| crystal | space group | functional | heat of formation [eV atom⁻¹] |
|---|---|---|---|
| CaBeC | P42/mmc | r²SCAN | -0.01 |